Task: estimate the DFT (r2SCAN) result for Zn₅GeAs₂S₄ (space group P4̄m2).
Answer: rigidity modulus 38 GPa and elastic modulus (E) 98 GPa

Q: What does DFT (r2SCAN) give for SrAlSn (space group P3̄m1)?
A: The rigidity modulus is 29 GPa and the elastic modulus (E) is 71 GPa.